First-principles data

crystal & space group & case & method & remark & result \\
\hline
VHfS$_{4}$ & P$\bar{6}$m2 & - & rVV10 & - & density of states within about 0.2 eV of the Fermi level 0.359 states/eV per atom; spin polarisation near the Fermi level -41.76 %; shear modulus (Hill average) 19.93 GPa; Young's modulus (Hill average) 51.87 GPa; elastic constant C11 143.3 GPa; elastic constant C12 50.07 GPa \\
ZrPtZnIn & F$\bar{4}$3m & - & DFT-PBEsol & - & elastic constant C44 67.67 GPa; Drude plasma energy (mean over directions) 4.888 eV; resistivity times mean free path, ρλ (mean over directions) 13.62 10⁻¹⁶ Ω m²; Poisson's ratio (Hill average) 0.381; longitudinal speed of sound in a polycrystal 4.187 km/s; transverse speed of sound in a polycrystal 1.834 km/s \\
Ba$_{2}$CuAgCd$_{2}$S$_{5}$ & Cm & +2.25% biaxial strain in the (001) plane & DFT-HSE06 & - & longest distance from Cu to its first shell of neighbours 2.349 Å; strain normal to the (001) plane -2.413 % \\
K2SnHfTeSe3 & Pm & - & mBJ & doubtful & mean electron effective mass 0.61 m_e \\
TiPdGe & P-62m & -0.5% uniaxial strain along [11-20] & DFT-r2SCAN & without LO-TO splitting & highest zone-center phonon frequency 261 cm-1 \\
SrPt$_{2}$Cd$_{3}$ & P6/mmm & - & mBEEF & - & volume 22 Å³/atom \\
Cu$_{2}$GeO$_{3}$ & Cc & - & DFT (LDA) & - & computed smallest direct gap 0.325 eV \\
InGa$_{6}$P$_{7}$ & R3m & -2% biaxial strain in the (0001) plane & DFT-PBEsol & - & lowest optical phonon at the zone centre (negative if imaginary) 39.18 cm⁻¹ \\